Computed values

With r2SCAN, we obtain for Co in an interstitial position (Coᵢ) in B-tantalum pentoxide (remark: this charge state isn't settled) a nearest-neighbour Co–O distance, charge state +5 of 1.78 Å, a nearest-neighbour Co–O distance, charge state +4 of 1.81 Å, a nearest-neighbour Co–O distance, charge state +3 of 1.88 Å, a nearest-neighbour Co–O distance, charge state +2 of 1.97 Å, a nearest-neighbour Co–O distance, charge state +1 of 1.99 Å and a nearest-neighbour Co–O distance, charge state -1 of 1.81 Å.